DFT results

Crystal & Symmetry & System & Functional & Remark & Result \\
\hline
Zr6CN5 & C2/m, No. 12 & - & PW91 & doubtful: it includes the strain energy of another functional's geometry & formation energy per atom -1.85 eV per atom \\
orthorhombic NiGe & Pnma & (001) surface, 11.5 Å film & PBEsol & - & surface energy σ 1.70 J/m2 \\
ZrPtS2Se2 & Pm & - & PBE+D3(BJ) & - & formation energy per atom -0.90 eV per atom \\
Fe & - & slab model of the (110) surface, approximately 10 Å thick & PBEsol & - & density of states N(E) averaged over approximately EF ± 0.2 eV 1.152 states/eV per atom; electron spin polarization in an energy window around EF 9.83 %; largest single-site spin moment (m_max) 2.546 μ_B \\